Simulation summary

## SiO2 on Si0.75Ge0.25(001) pseudomorphic to Si, Si dangling bond (backed by two Si and one Ge, a centre of the Pb family) near the interface, 0.9 Å into the Si0.75Ge0.25 from interface 1, total charge 0, reaction: Si-H + H2S → Si-SH + H2
RPBE results
remark: one path at one site in one model; the reactants have a lower arrangement; not checked against measurements
E(initial) w.r.t. isolated passivated site (q = 0) + gas-phase H2S: 1.67 eV